Simulation summary

Q: What does DFT-PBE give for trigonal Cd2 Pb1 S1 Se2 in P3̄m1, trigonal (+1.2% isotropic strain within the (0001) plane)?
A: The V/N is 24.9 Å3/atom.